amorphous Ta2O5 with 4.7 OH/nm², reaction O-H* + RuCpEt(CO)2 → O-RuEt(CO)2* + CpH (RuCpEt(CO)2 = dicarbonyl(cyclopentadienyl)(ethyl)ruthenium), A = 1.27 nm² per cell
functional: HSE06-D3(BJ)//r2SCAN+rVV10
remark: r2SCAN+rVV10 missed its lab check on barriers; one patch of a glass that a learned potential made; the slab has a lower form
activation energy E_a referenced to the adsorbed state: 1.61 eV
transition-state level, with the zero of energy at the separated reactants: 0.28 eV

the reaction CHCO* → CHC* + O* on Mo(111)
functional: harmonic transition-state theory on r2SCAN+rVV10//rev-vdW-DF2
remark: the same calculation in rev-vdW-DF2 missed its lab check on barriers
log10 of the forward rate constant in s⁻¹ at 200 °C: 4.3
log10 of the forward rate constant in s⁻¹ at 300 °C: 5.8
log10 of the forward rate constant in s⁻¹ at 400 °C: 6.9
log10 of the reverse rate coefficient in s⁻¹ per surface site at 300 °C, for unit coverages of the reacting species: -4.8

NH2/NH-terminated amorphous Si3N4 (4.3 NH2/nm², 4.3 NH/nm²), reaction [C5H7O2]* + Mo(cht)(CO)3 → [C5H7O2]Mo(cht)(CO)2* + CO (Mo(cht)(CO)3 = tricarbonyl(cycloheptatriene)molybdenum) at a full inhibitor layer of acetylacetone (enol) (bound by Hacac + NH2* → C5H7O2* + NH3; 3.4 per nm²), A = 1.16 nm² per cell
functional: HSE06-D3(BJ)//r2SCAN+rVV10
remark: not checked against measurements; its edge-sharing tetrahedra may be unusually reactive; one patch of a glass that a learned potential made; the slab has a lower form
reaction energy to the adsorbed products, relative to the separated reactants: 0.38 eV
ΔE, separated reactants → separated products: 0.57 eV

alpha-quartz SiO2, C–K complex (C_Si–K_i), charge +1, C1 symmetry, local vibrational mode: the highest of 4
functional: PBEsol at r2SCAN's lattice
remark: its lab check passed, but had no case like this; may depend on the cell's size and k-points; may lie within the host's longitudinal optical band
harmonic frequency: 1231 cm^-1

wurtzite GaN (P6_3mc), gallium–nitrogen divacancy (V_Ga–V_N), μ_tot(q = 0) = 0 μB, μ_tot(q = -1) = 1 μB
functional: HSE06
remark: a lower electronic state was found; such values missed their lab check
lattice relaxation energy in charge state 0, starting from the relaxed structure of charge state -1: 1.79 eV
lattice relaxation energy in charge state -1, starting from the relaxed structure of charge state 0: 1.33 eV

amorphous HfO2 with 6.7 OH per nm², after replacing 6.7 OH per nm² by Br, 1.20 nm² cell
functional: r2SCAN+rVV10
remark: a rebuilt layer, which a real surface needn't reach; from a provisional projection; one patch of a glass that a learned potential made
mean ICOHP of the intact Hf–O back bonds before modification, for surface Hf bonded to 1 Br of the added atoms: -4.86 eV
⟨ICOHP⟩ of intact Hf–O backbonds, after modification, surface Hf with 1 added Br: -4.73 eV

gas-phase dissociation AcOMe⁻ (in loosely held pieces) → CH3C(O)OCH2⁻ + H, parent molecule: methyl acetate
functional: ωB97M-V//ωB97X-D3(BJ)
remark: not checked against measurements; the ion is at best metastable
0 K dissociation energy: 3.26 eV

amorphous InGaZnO4, O atom (bonded to 2 In and 1 Ga at 1.95 to 2.13 Å), pristine structure from quench run 8
functional: LAK on r2SCAN geometries
remark: such values missed their lab check; a learned potential made the glass
¹⁷O NMR quadrupolar coupling parameter C_Q: 2.65 MHz